Calculated properties

compound & symmetry & system & method & remark & E$_f$ [eV per atom] \\
\hline
As$_{10}$Fe$_{10}$Pr$_4$Tm & No. 87 & - & PBE & - & -0.6 \\
AlC$_2$CuMn$_6$ & No. 123 & - & PET-OMat-S (machine-learned potential) & - & -0.1 \\
CoLaP$_3$ & No. 12 & - & MACE-MPA-0 (machine-learned potential) & - & -0.5 \\
In$_4$AlGaS$_6$ & - & ultrathin sheet & PBEsol & - & -0.6 \\
PtCuAl4 & Cmmm & - & PBE & - & -0.3 \\
ClCuLaP & No. 160 & - & PET-MAD-S 1.6 (machine-learned potential) & - & -1.1 \\
Na$_2$Nb$_4$O$_{11}$ & No. 12 & - & SevenNet-0+D3(BJ) (machine-learned potential) & - & -2.5 \\
GaAl4As5 & I-4 & - & AM05 & doubtful: it includes the strain energy of another functional's geometry & -0.4 \\
CuLiO$_2$ & No. 12 & - & MACE-MPA-0 (machine-learned potential) & - & -1.2 \\
BaNaNbO$_6$Ti & No. 216 & - & WC & doubtful: it includes the strain energy of another functional's geometry & -2.9 \\
TaMo2Cu2Al6 & Cm & - & PBE & - & -0.2 \\
BaNi$_2$V$_2$O$_8$ (barium nickel vanadate) & No. 148 & - & PBE+U & - & -2.3 \\